| crystal | symmetry | functional | result |
|---|---|---|---|
| Ti3Ta3Ir2 | R32, No. 155 | r²SCAN | nearest neighbours (Ti–Ta) 2.53 Å; nearest neighbours (Ta–Ir) 2.82 Å |
| SrCa2PbSe4 | P2/m, No. 10 | r²SCAN+rVV10 | mean Bader charge (Sr) 1.50 e; mean Bader charge (Ca) 1.50 e; mean Bader charge (Pb) 0.97 e; mean Bader charge (Se) -1.37 e |
| La4Ni3RuSi4 | P-4m2 | r²SCAN | electrons per atom (filled shells, La 5d) 2.4; band centre from the Fermi level (filled shells, La 5d) -2.18 eV; electrons per atom (filled shells, La 4f) 0.2; band centre from the Fermi level (filled shells, La 4f) -2.00 eV; electrons per atom (filled shells, Ni 3d) 8.8; band centre from the Fermi level (filled shells, Ni 3d) -2.40 eV |
| BaMo6Te8 | R-3, No. 148 | r²SCAN+rVV10 | mean interband ε2 from 800 to 2500 nm 6.9 |
| Fe2RhPt | P4/mmm, No. 123 | r²SCAN | interband ε2 (3 eV) 20; interband ε2 (5 eV) 6.2 |
| Mg(VO)4(PO4)4 | P1, No. 1 | r²SCAN+U | net moment 0.07 μB/atom |
| La4RhAl12 | Im-3m, No. 229 | r²SCAN | nearest neighbours (Rh–Al) 2.54 Å; nearest neighbours (Al–Al) 2.94 Å; nearest neighbours (La–Al) 3.15 Å |
| NaTa3O8 | Ibam, No. 72 | r²SCAN | bulk modulus 216 GPa |